Computed values

According to LAK on r2SCAN geometries, an O atom (bonded to 1 In, 1 Ga and 1 Zn at 1.82 to 2.11 Å) in amorphous InGaZnO4 of low density (5.24 g/cm³) (defect-free, quenched sample 8) (remark: such values missed their lab check; a learned potential made the glass) has a quadrupole coupling C_Q of ¹⁷O of 4.11 MHz.